Simulation summary

Formula  Case  Theory  Remark  Activation energy for reaction out of the adsorbed state from the Arrhenius equation at 250 °C [eV]  log10 of the rate constant from the adsorbed state in s⁻¹ at 250 °C  log10 of the reactive uptake coefficient at 250 °C
amorphous HfO2 with 6.7 OH/nm²  reaction O-H* + HfCp(NMe2)3 → O-Hf(C5H5)(NMe2)2* + HNMe2 (HfCp(NMe2)3 = (cyclopentadienyl)tris(dimethylamido)hafnium) at a full inhibitor layer of 1-hexyne (bound by BuCCH + OH* → C6H9* + H2O; 5.0 per nm²), lateral cell area 1.19 nm², under 10 Pa of gas  transition-state theory on HSE06-D3(BJ)//r2SCAN+rVV10  not checked against measurements; from a constrained structure, not a true saddle; one patch of a glass that a learned potential made; with estimated vibrations  8.03  -69.3  -81.6